DFT results

- bare W(110), surface W atom (bonded to 10 W, and to Ti of the adsorbate; level with the adsorbate-free surface's top heavy atom; one of 2 alike) beside the adsorbed product of the step TiCl3* → TiCl2* + Cl* (earlier: TiCl4 dissociates at its bond to Cl), coverage 0.88 per nm²: PBEsol ΔSCF on r2SCAN+rVV10 geometries (remark: its lab check passed, but had no case like this; the product may have lower forms) W 4f7/2 core-level binding energy relative to E_F (calibrated against one experimental peak) 30.89 eV, ΔBE(W 4f7/2) vs. the substrate peak -0.50 eV
- bare Ta(110), W atom (in Cl4W; bonded to 4 Cl, and to 4 Ta of the surface) of the adsorbed product of the step WCl5 → WCl4* + Cl*, coverage 0.81 per nm²: r2SCAN ΔSCF on r2SCAN+rVV10 geometries (remark: its lab check passed, but had no case like this; its calibration, in a metal, may not carry over; the product may have lower forms; less sure for a transition metal in a compound) W 4f7/2 core-level binding energy relative to E_F (calibrated against one experimental peak) 31.08 eV